Simulation summary

According to r2SCAN with HSE06 band edges, a Si_Ga center in GaInZnO4 [R3m] (remark: further charges may be stable) has a (+/0) charge transition level above the VBM of 2.98 eV.

At the r2SCAN+U level, MnBi2TeO8 [C2/m] shows a Mn spin moment magnitude (with SOC) of 3.36 μB.

According to HSE06 + SOC, Ge7Si25 [P1] has an intrinsic Seebeck coefficient at 600 K of 22 μV/K and an intrinsic Seebeck coefficient at 900 K of 23 μV/K.

At the r2SCAN+rVV10 level, orthorhombic Zn2SnO4 (001) [spinel (100)] with an orthorhombic RuAs2 (101) overlayer shows an interface dipole Δ of 1.04 eV.

According to r2SCAN, a neutral Ba vacancy in BaSr2MgSi2O8 [P-3m1] (Ba-rich) (remark: ends as Sr on Ba's site beside a vacancy of Sr) has an E_f of 9.89 eV.

According to r2SCAN + SOC, MnTaB2 [Pnma] has a magnetic anisotropy constant K of 0.075 MJ/m³ and a magnetocrystalline anisotropy energy of 0.018 meV per magnetic atom.

According to r2SCAN, AuPd5Fe6 [Immm] has a principal EFG component V_zz at the Au site of 4.91 ×10²¹ V/m², an electric field gradient asymmetry η at the gold nucleus of 0.16, an abs(C_Q) for Au of 64.9 MHz and a highest Au NQR frequency of 32.6 MHz.

According to r2SCAN + SOC, Al3CrTi4 [P4/mmm] has a magnetic anisotropy constant K of -0.0088 MJ/m³ and a magnetocrystalline anisotropy energy of -0.0068 meV per magnetic atom.

According to r2SCAN, the 193Ir Mössbauer spectrum of AlGaIrCo [F-43m] has an Ir Mössbauer ΔE_Q of 0.12 mm/s, a principal EFG component V_zz at the Ir site of 0.79 ×10²¹ V/m² and an electric field gradient asymmetry η at the iridium nucleus of 0.00.

At the r2SCAN+rVV10 level, Au2PdF6 [P-1] shows a principal EFG component V_zz at the Au site of -19.1 ×10²¹ V/m², an electric field gradient asymmetry η at the gold nucleus of 0.46, an abs(C_Q) for Au of 253 MHz and a highest Au NQR frequency of 131 MHz.

According to r2SCAN, PdNiBaGe2 [I-4m2] has a shear modulus G of 18.6 GPa, a Young's modulus of 50.2 GPa, a Poisson ratio of 0.35 and a Ranganathan–Ostoja-Starzewski anisotropy index of 1.8.

According to r2SCAN + SOC, Co2SrSb2 [I4/mmm] has a magnetic anisotropy constant K of -0.21 MJ/m³ and a magnetocrystalline anisotropy energy of -0.071 meV per magnetic atom.

According to r2SCAN, a V_Ge⁰ center in tetragonal CdCu2GeSe4 (germanium chemical potential at its upper limit) (remark: ends as Cu on Ge's site beside a vacancy of Cu) has a net magnetic moment change Δμ of 0.0 μB.

At the r2SCAN+rVV10 level, tetragonal CuBSe2 (110) with a trigonal AgScSe2 (10-12) overlayer shows an interface separation energy of 0.57 J/m².

At the r2SCAN + SOC level, In2SrN2 [P63/mmc] (remark: The undoped crystal's own electrons and holes change the coefficient by 10 μV/K or more up to 10¹⁹ per cm³ at 900 K, and the second set's often at heavier doping and lower temperature too. Those values hang on the gap, and on giving electrons and holes the same relaxation time. r2SCAN usually makes a gap too narrow. HSE06 gives these bands a gap of 1.12 eV) shows an intrinsic a-axis conductivity normalised by the relaxation time τ at room temperature of 6.2e-06 ×10¹⁸ per Ω m s and an intrinsic σ/τ along c at room temperature of 1.8e-05 ×10¹⁸ per Ω m s.

At the HSE06 level, the Mo 3d5/2 level in Al3Mo [C2/m] shows a core-electron binding energy (CEBE) measured from the Fermi level of 226.09 eV.

According to r2SCAN, Cu2PtIr [R-3m] has a principal EFG component V_zz at the Ir site of 5.32 ×10²¹ V/m², an electric field gradient asymmetry η at the iridium nucleus of 0.00, an abs(C_Q) for Ir of 105 MHz, a highest Ir NQR frequency of 52.5 MHz, a principal EFG component V_zz at the Pt site of 1.77 ×10²¹ V/m² and an electric field gradient asymmetry η at the platinum nucleus of 0.00.

According to DD-RSH-CAM, an As_W center in 2H-WS2 (remark: further charges may be stable) has a zero-phonon line energy E_ZPL for capture of an electron by the defect with charge 0 of 1.25 eV, a structural relaxation energy after a defect of charge 0 captures an electron of 0.03 eV, a PL band maximum ħω_max for radiative capture of a CBM electron in charge state 0 of 1.22 eV and a PL FWHM (300 K, electron capture, initial charge 0) of 0.10 eV.

At the r2SCAN level, anti-ThCr2Si2-type Er2BiO2 [I4/mmm] shows a T_lum (film thickness 10 nm) of 82 %.

At the r2SCAN + SOC level, RuCr2V3 [P4/mmm] shows a local orbital moment on Cr for spin quantisation along the c axis of -0.004 μB, a local orbital moment on Ru for spin quantisation along the c axis of 0.020 μB, a Cr orbital moment for magnetization along the a axis of -0.003 μB and a Ru orbital moment for magnetization along the a axis of 0.017 μB.

According to r2SCAN + SOC, Pt9Cr2Mo [P4/mmm] has a magnetic anisotropy constant K of -1.54 MJ/m³ and a magnetocrystalline anisotropy energy of -0.87 meV per magnetic atom.

According to r2SCAN + SOC, RaMnP2O8 [C2/m] has an orbital moment μ_L of Mn for spins parallel to [−0.63 0.10 1] of -0.017 μB and an orbital moment μ_L of Mn for spins parallel to [1 −0.43 0.72] of -0.018 μB.

According to r2SCAN with HSE06 band edges, an O_N center in ZnBa3ON2 [P4/mmm] (at the chemical potential limit most favorable to the defect) (remark: further charges may be stable) has a formation energy in the +1 charge state with the Fermi level at the valence band maximum of -0.40 eV and a formation energy in the 0 charge state with the Fermi level at the valence band maximum of 0.89 eV.

According to HSE06, Cl as an interstitial at the interface of WSi2(110) on Si(111) (1.95×10¹⁴ per cm²) (remark: another sort of site lies lower; the contact is strongly strained; a lone dopant may differ; an idealized interface; the same calculation in r2SCAN failed its lab check) has an interfacial segregation energy (Si bulk reference) of -2.16 eV and a segregation energy from bulk WSi2 of -9.44 eV.